Calculated properties

Calculations on MgSn₂O₅ (space group #63) with DFT (LDA) yield a mean atomic volume of 12.7 A^3/atom. With PET-OMat-S (machine-learned potential), we obtain for TiRe₂ (space group #194) a mean atomic volume of 16.4 A^3/atom. Calculations on Ce₂TeI₂ (space group #166) with PBE+D3(BJ) yield a mean atomic volume of 35.6 A^3/atom. With DFT-PBEsol, we obtain for Nb6CN2 (space group P312) a mean atomic volume of 13.3 A^3/atom.